In experiments on unstrained ZnO (zinc blende, F-43m), the band gap is 3.27 eV. When B3 ZnO (ε_biax = +0.8% in the (110) plane) is calculated with HSE06, the computed minimum vertical band gap is 2.176 eV. When orthorhombic PbGe₅Si₂ in Pmm2 is calculated with LDA, the N(E) within ~0.4 eV of EF is 0.074 states/eV per atom. We ran HSE06 on SrLaSi2 in Cmcm and found that its computed bandgap is 0.0 eV. We ran r²SCAN on tetragonal cesium potassium sodium telluride CsKNa₂Te₂ in P4mm (ε_biax = -1.2% in the (110) plane) and found that its E_strain is 1.183 meV/atom and its mean in-plane stress (negative in compression) is -0.423 GPa.